Calculated properties

Au_3 cluster on the bare WC(0001) surface with W as the outermost layer (lowest-energy non-flat-lying structure) was studied in r2SCAN+rVV10, where its shortest Au-Au distance within the cluster equals 2.64 Å, its shortest distance to a surface W atom equals 2.70 Å, its net Bader charge on the cluster equals -1.15 e, its net Hirshfeld spin moment on the cluster equals 0.0 μB and its adhesion energy against the free cluster frozen in this shape (positive if bound) equals 7.57 eV. Within r2SCAN+rVV10, Au_4/TiN(100) (clean surface) (lowest-energy non-flat-lying structure) is found to have a shortest Au-Au distance within the cluster of 2.51 Å, a shortest distance to a surface N atom of 2.11 Å, a net Bader charge on the cluster of -1.22 e, a net Hirshfeld spin moment on the cluster of 0.0 μB and an adhesion energy against the free cluster frozen in this shape (positive if bound) of 5.89 eV.